Computed values

When monoclinic CsCdInTe3 (cesium cadmium indium telluride) (space group C2/c) (at the r2SCAN+rVV10 geometry) is calculated with r²SCAN0, the theoretical band gap is 3.00 eV. When it is measured, the band gap is 1.78 eV (direct).